Simulation summary

formula, space group, method, equilibrium volume at 300 K (r2SCAN + phonons) [Å³ per atom]
Ac4Al3CrO12, Im-3m, "r2SCAN, at 300 K with vibrations", 11.84
PbMn13SeS13, R3, "r2SCAN, at 300 K with vibrations", 18.44
MgNbIrZn, F-43m, "r2SCAN, at 300 K with vibrations", 15.45
Sr8NiFe6RhO24, Pm-3m, "r2SCAN, at 300 K with vibrations", 11.48
CuV2O6, P21/c, "r2SCAN, at 300 K with vibrations", 12.36
BaSrAlTaO6, F-43m, "r2SCAN, at 300 K with vibrations", 12.40